Calculated properties

Calculations on Ir (001) on top of litharge-type PbO (001) with r²SCAN+rVV10 yield a vertical distance across the interface of 2.35 Å.
With r²SCAN+rVV10, we obtain for Cr (110) on top of rock salt-type LiCl (001) a vertical distance across the interface of 2.40 Å.
With r²SCAN+rVV10, we obtain for Na (110) on top of SiC (110) (zinc blende type) a vertical distance across the interface of 1.99 Å.
Calculations on Al$_{3}$Sc (111) on top of SiC (11−20) (4H type) with r²SCAN+rVV10 yield a vertical distance across the interface of 1.98 Å.
With r²SCAN+rVV10, we obtain for CuAu (101) on top of C (0001) (graphite type) a vertical distance across the interface of 3.43 Å.
With r²SCAN+rVV10, we obtain for Cu (001) on top of wurtzite-type GaN (11−20) a vertical distance across the interface of 1.90 Å.
With r²SCAN+rVV10, we obtain for TiAl(101) on AlF3(01−12) (rhombohedral trifluoride structure) a vertical distance across the interface of 1.60 Å.
Calculations on Rh (111) on top of β-YF3-type YF$_{3}$ (001) with r²SCAN+rVV10 yield a vertical distance across the interface of 2.23 Å.